Calculated properties

1. YPd2Sn (#225): r2SCAN DOS at E_F 0.46 per eV per atom
2. Pd4Pt4In (I4/mmm): r2SCAN DOS at E_F 1.00 per eV per atom
3. ScMg4Pd15 (#123): r2SCAN DOS at E_F 0.88 per eV per atom
4. ScMg2Pt (#216): r2SCAN DOS at E_F 0.68 per eV per atom
5. MgMn2Pd9 (#123): r2SCAN DOS at E_F 0.86 per eV per atom
6. CaYPd4Sn2 (#187): r2SCAN DOS at E_F 0.49 per eV per atom
7. NiCu3 (#187): r2SCAN DOS at E_F 0.45 per eV per atom
8. BaMgAgZn2 (#44): r2SCAN DOS at E_F 0.58 per eV per atom
9. BiSc2MoO8 (#65): r2SCAN DOS at E_F 0.14 per eV per atom
10. Sc6NiSn2 (#189): r2SCAN DOS at E_F 0.66 per eV per atom
11. IrPt3B2 (C2/m): r2SCAN DOS at E_F 0.32 per eV per atom
12. PdCu6Ag (#123): r2SCAN DOS at E_F 0.24 per eV per atom
13. UMn2Ge2 (#139): r2SCAN DOS at E_F 0.67 per eV per atom
14. Y8GeP3Te4 (#166): r²SCAN+rVV10 DOS at E_F 0.34 per eV per atom
15. Nb2Pd4Pt (C2/m): r2SCAN DOS at E_F 0.76 per eV per atom
16. TaW4Cr (P4/mmm): r2SCAN DOS at E_F 0.42 per eV per atom